r2SCAN+U gives farringtonite-type Co<sub>3</sub>(PO<sub>4</sub>)<sub>2</sub> (space group P2<sub>1</sub>/c, #14) a Co 3d orbital occupancy per atom of 7.2, a VBM-referenced center of mass of the occupied Co 3d partial DOS of -2.50 eV, a P 3p orbital occupancy per atom of 1.0, a VBM-referenced center of mass of the occupied P 3p partial DOS of -6.01 eV, an O 2p orbital occupancy per atom of 5.1 and a VBM-referenced center of mass of the occupied O 2p partial DOS of -3.84 eV. r2SCAN+rVV10 predicts that SrPb3I2Br6 (space group C2/m) has a Pb 6s orbital occupancy per atom of 2.0, a VBM-referenced center of mass of the occupied Pb 6s partial DOS of -6.68 eV, a Pb 6p orbital occupancy per atom of 1.4, an I 5p orbital occupancy per atom of 5.3, a VBM-referenced center of mass of the occupied I 5p partial DOS of -1.21 eV and a Br 4p orbital occupancy per atom of 5.5. DFT-r2SCAN predicts that LuCoC<sub>2</sub> (space group Amm2, #38) has a Lu 5d orbital occupancy per atom of 2.0, a band center ε_5d − E<sub>F</sub> of occupied Lu states of -4.24 eV, a Lu 4f orbital occupancy per atom of 14, a band center ε_4f − E<sub>F</sub> of occupied Lu states of -4.65 eV, a Co 3d orbital occupancy per atom of 7.8 and a band center ε_3d − E<sub>F</sub> of occupied Co states of -1.94 eV. DFT-r2SCAN predicts that Li<sub>15</sub>Nb<sub>16</sub>O<sub>48</sub> (space group R3, #146) has a Nb 4d orbital occupancy per atom of 2.5, a band center ε_4d − E<sub>F</sub> of occupied Nb states of -3.31 eV, an O 2p orbital occupancy per atom of 4.9 and a band center ε_2p − E<sub>F</sub> of occupied O states of -1.88 eV. r2SCAN+rVV10 gives Na3NpSn2Te6 (space group C2/m) a Te 5s orbital occupancy per atom of 1.7, a band center ε_5s − E<sub>F</sub> of occupied Te states of -10.72 eV, a Te 5p orbital occupancy per atom of 4.6 and a band center ε_5p − E<sub>F</sub> of occupied Te states of -2.11 eV. DFT-r2SCAN gives LaIn<sub>2</sub> (space group Fd-3m, #227) an In 5p orbital occupancy per atom of 2.0 and a band center ε_5p − E<sub>F</sub> of occupied In states of -2.77 eV. r2SCAN+rVV10 gives BiSn<sub>2</sub>S<sub>4</sub> (space group R-3m, #166) a S 3p orbital occupancy per atom of 4.6 and a band center ε_3p − E<sub>F</sub> of occupied S states of -3.33 eV. DFT-r2SCAN predicts that WNi<sub>12</sub>Al<sub>3</sub> (space group P4/mmm, #123) has a W 5d orbital occupancy per atom of 5.0, a band center ε_5d − E<sub>F</sub> of occupied W states of -4.19 eV, a Ni 3d orbital occupancy per atom of 8.9, a band center ε_3d − E<sub>F</sub> of occupied Ni states of -2.21 eV, an Al 3p orbital occupancy per atom of 2.4 and a band center ε_3p − E<sub>F</sub> of occupied Al states of -4.37 eV. DFT-r2SCAN gives TiNiRuPt (space group Pmmm, #47) a Pt 5d orbital occupancy per atom of 8.9 and a band center ε_5d − E<sub>F</sub> of occupied Pt states of -4.16 eV. r2SCAN+rVV10 predicts that K<sub>3</sub>AgNp<sub>2</sub>Se<sub>6</sub> (space group C2/m, #12) has a K 3p orbital occupancy per atom of 6.0, a VBM-referenced center of mass of the occupied K 3p partial DOS of -13.55 eV, an Ag 4d orbital occupancy per atom of 9.9, a VBM-referenced center of mass of the occupied Ag 4d partial DOS of -2.83 eV, a Np 6d orbital occupancy per atom of 2.3 and a Np 5f orbital occupancy per atom of 3.9. r2SCAN+rVV10 gives TlAuThTe<sub>3</sub> (space group Cmcm, #63) a Th 5f orbital occupancy per atom of 0.6, a VBM-referenced center of mass of the occupied Th 5f partial DOS of -1.28 eV, a Te 5s orbital occupancy per atom of 1.7, a VBM-referenced center of mass of the occupied Te 5s partial DOS of -10.86 eV, a Te 5p orbital occupancy per atom of 4.4 and a VBM-referenced center of mass of the occupied Te 5p partial DOS of -2.30 eV. DFT-r2SCAN gives RbLiO (space group Pnma, #62) a Rb 4p orbital occupancy per atom of 5.9, a VBM-referenced center of mass of the occupied Rb 4p partial DOS of -10.70 eV, an O 2p orbital occupancy per atom of 5.5 and a VBM-referenced center of mass of the occupied O 2p partial DOS of -0.65 eV. r2SCAN+U predicts that SrPu<sub>4</sub>O<sub>12</sub> (space group C2/m, #12) has a Pu 6d orbital occupancy per atom of 1.4, a VBM-referenced center of mass of the occupied Pu 6d partial DOS of -3.83 eV, a Pu 5f orbital occupancy per atom of 4.8, a VBM-referenced center of mass of the occupied Pu 5f partial DOS of -2.10 eV, an O 2p orbital occupancy per atom of 4.5 and a VBM-referenced center of mass of the occupied O 2p partial DOS of -3.02 eV. DFT-r2SCAN predicts that Ba<sub>5</sub>PdAg<sub>2</sub> (space group C2/c, #15) has a Ba 5p orbital occupancy per atom of 6.0, a band center ε_5p − E<sub>F</sub> of occupied Ba states of -14.48 eV, a Pd 4d orbital occupancy per atom of 9.7, a band center ε_4d − E<sub>F</sub> of occupied Pd states of -2.97 eV, an Ag 4d orbital occupancy per atom of 9.9 and a band center ε_4d − E<sub>F</sub> of occupied Ag states of -4.90 eV. DFT-r2SCAN predicts that Mg<sub>12</sub>In<sub>3</sub>Ga (space group P4/mmm, #123) has a Ga 4p orbital occupancy per atom of 3.5 and a band center ε_4p − E<sub>F</sub> of occupied Ga states of -2.42 eV. DFT-r2SCAN gives PrRhSi<sub>2</sub> (space group Cmcm, #63) a Pr 5d orbital occupancy per atom of 2.3, a band center ε_5d − E<sub>F</sub> of occupied Pr states of -2.47 eV, a Rh 4d orbital occupancy per atom of 8.4, a band center ε_4d − E<sub>F</sub> of occupied Rh states of -3.10 eV, a Si 3p orbital occupancy per atom of 2.7 and a band center ε_3p − E<sub>F</sub> of occupied Si states of -3.25 eV.